compound & space group & system & functional & result \\
\hline
Cs$_2$MgI$_2$Cl$_2$ & I4/mmm & -0.75% uniaxial strain along [100] & SCAN+rVV10 & volume 36.0 Å³/atom \\
Ta$_3$MoN$_2$ & P3m1 & - & HSEsol+SOC & calculated band gap 0.00 eV \\
Ag2Cu4AsPS8 & Pm & - & DFT (PBEsol) & volume 18.4 Å³/atom \\
BaLaZnIn$_3$ & P3m1 & - & HSE12 & transverse speed of sound in a polycrystal 2.190 km/s; elastic Debye temperature 231.4 K \\